Task: estimate the r²SCAN+U result for monoclinic Sr2Mn(PO4)(P2O7) in P21/c, #14.
Answer: local magnetic moment on Mn 3.38 μ_B